{"formula": "fluorinated monoclinic HfO2(-111) surface (18.3 F/nm²)", "case": "N atom (bonded to 2 C and Si) of intact adsorbed SiH(NMe2)3, coverage 0.76 per nm²", "xc": "r2SCAN ΔSCF on r2SCAN+rVV10 geometries", "remark": "its lab check passed, but had no case like this; the surface is metastable, as it has a lower form; a bond of the surface opens", "core-level N 1s binding energy (from the vacuum level of the adsorbate-free surface, calibrated to one measured line) [eV]": 406.69}
{"formula": "IrO(EtCp) adsorbed on Ir(100)", "xc": "rev-vdW-DF2", "remark": "this method missed its lab check; an adsorbate's ring lies on the surface, and has nearly left its metal", "formation energy (against Ir(s), CH4(g), H2O(g) and H2(g)) [eV]": 5.47}
{"formula": "α-cristobalite SiO2(101) surface with 4.9 single silanol groups per nm²", "case": "band of the O-H stretch of hydrogen-bonded OH bonded to Si (the lower in wavenumber of 2 such; 2 modes per cell) at the reacting site after the step Ge-O-H* + HfCl4 → Ge-O-HfCl3* + HCl (earlier: GeCl4 binds at O-H and loses Cl as HCl, then H2O replaces the grafted group's Cl with OH, releasing HCl (three times)), 1.6 nm² cell", "xc": "r2SCAN+rVV10", "remark": "such values missed their lab check in r2SCAN+rVV10; the product may have lower forms", "harmonic wavenumber of the band's lowest mode [cm-1]": 3486, "harmonic wavenumber of the band's highest mode [cm-1]": 3506}
{"formula": "SiBr4 + PH3 → PH2SiBr3 + HBr protolysis transition state in the gas phase", "case": "singlet path", "xc": "ωB97X-D3(BJ)", "H-Br distance (forming bond) [Å]": 1.96, "H-Br Mayer bond order (forming bond)": 0.26}
{"formula": "β-Si3N4(0001) (NH2: 6.0 nm⁻², NH: 6.0 nm⁻²)", "case": "etch step (*N)2(*NH)Si(CH3) + HCl(g) → (*N)2(*NH)SiCl + CH4(g) (HCl replacing CH3), 1.50 nm² cell", "xc": "transition-state theory on HSE06-D3(BJ)//r2SCAN+rVV10", "remark": "r2SCAN+rVV10 missed its lab check on barriers; a higher saddle may lie on the way; a proton is already shared or passed in the adsorbed state; the saddle may be that of another motion", "log10 of the rate constant of crossing the barrier in s⁻¹ (from the adsorbed state, 25 °C)": -20.7, "log10 of the rate constant of crossing the barrier in s⁻¹ (from the adsorbed state, 250 °C)": -5.6, "log10 of the rate constant of crossing the barrier in s⁻¹ (from the adsorbed state, 600 °C)": 2.4}
{"formula": "a-In2O3", "case": "O atom (bonded to 3 In; 2.95 Å from the defect) at interstitial H (charge -1; as a hydroxyl; nearest metals In at 2.5 Å, In at 2.6 Å, In at 2.8 Å, In at 2.9 Å and In at 3.0 Å)", "xc": "HSE06 on r2SCAN geometries", "remark": "such values missed their lab check; a learned potential made the glass; it may ionize in a larger cell; metals trap two of the electrons, and in HSE06 such forms are almost never as stable as charge +1; includes a lasting rearrangement of the glass; the sign means little, as η is near 1", "quadrupole coupling C_Q of ¹⁷O [MHz]": 3.86}
{"formula": "CuI", "sg": "F-43m, #216", "case": "in tension along [110], other stresses relaxed", "xc": "r2SCAN", "remark": "past the first instability in r2SCAN", "volume change (at 17.5% tensile strain) [%]": 3.9, "volume change (at 20% tensile strain) [%]": 4.0, "volume change (at 22.5% tensile strain) [%]": 4.0, "volume change (at 25% tensile strain) [%]": 4.0}
{"formula": "reaction Ru(cymene)(tmm)* + O* → Ru(CH2C(CH)CH2)(cymene)* + OH* on Ru(0001) precovered with 7.5 O per nm²", "case": "1.59 nm² cell, cymene: p-cymene, tmm: trimethylenemethane", "xc": "r2SCAN+rVV10//rev-vdW-DF2", "remark": "the same calculation in rev-vdW-DF2 missed its lab check on clean surfaces' barriers", "activation barrier from the separately adsorbed reactants [eV]": 0.89}
{"formula": "hexagonal 2H-MoSe2 (P63/mmc) with Mo sites 4.17% occupied by V (6.7×10²⁰ dopants/cm³)", "case": "bulk layered crystal, periodic array of neutral dopants, at the undoped r2SCAN+rVV10 lattice, no spin-orbit coupling", "xc": "TASK on r2SCAN+rVV10 geometries", "remark": "the same calculation in HSE06 missed its lab check", "optical effective mass along c (undoped host with as many holes in rigid bands) [m_e]": 1.22, "optical effective mass perpendicular to c (undoped host with as many holes in rigid bands) [m_e]": 0.854}
{"formula": "alpha-Al2O3", "case": "Ti at an interstitial site (Ti_i)", "xc": "HSE06", "remark": "a lower state may be missing; less sure for a partly filled d or f shell; the host's gap may be too narrow; this method missed its lab check", "transition level above valence band (0/-2) [eV]": 7.79, "transition level below conduction band (0/-2) [eV]": 0.33}
{"formula": "W at the coincidence interface of Rh(111) with N-terminated WC-type TaN(0001)", "case": "substituting for Rh 0.8 Å from the interface plane, one solute atom per 1.00 nm², matched at 16:13 surface cells, rotated by 13.9°, TaN strained by 1.5% and 1.5%", "xc": "r2SCAN", "remark": "not checked against measurements; an idealized interface, with no sites tried inside the TaN", "segregation energy from a substitutional site in bulk Rh (negative if bound) [eV]": -0.09}
{"formula": "Y-doped polar orthorhombic HfO2 (Pca2₁) with Y on 6.25% of cation sites and charge-compensating vacancies on 1.56% of O sites", "case": "(111) film at +1% biaxial strain, one quasi-random Hf30Y2O63 cell, uniform polarization reversal with oxygen crossing the cation planes, through Pbcm", "xc": "r2SCAN+rVV10", "mean travel of the anions relative to the cations [Å]": 0.726, "effective charge of an anion over its travel [e]": -2.03}